DFT results

Zn on Al's site at the coherent twin boundary on (111) in Al in Fm-3m (relative to its site in the bulk) was studied in r²SCAN (VASP) (remark: not checked against measurements), where its relative energy of the site with local hexagonal stacking at a distance of 0.0 Å from the middle of the fault equals -0.002 eV, its E_seg (cubic stacking, 2.3 Å from the fault midplane) equals 0.012 eV, its E_seg (cubic stacking, 4.6 Å from the fault midplane) equals -0.007 eV and its E_seg (cubic stacking, 6.9 Å from the fault midplane) equals -0.005 eV. Ga substituting for Al at the (111) antiphase boundary in Al3Sc in Pm-3m (shift vector (1/2)[1-10], taking its bulk site as zero) was studied in r²SCAN (VASP) (remark: not checked against measurements), where its E_site at d = 1.1 Å from the fault center (neighbors: 8 Al, 4 Sc) equals 0.005 eV, its E_site at d = 1.1 Å from the fault center (neighbors: 9 Al, 3 Sc) equals 0.077 eV, its E_site at d = 3.5 Å from the fault center (neighbors: 4 Sc, 8 Al) equals -0.029 eV and its E_site at d = 10.6 Å from the fault center (neighbors: 4 Sc, 8 Al) equals 0.001 eV.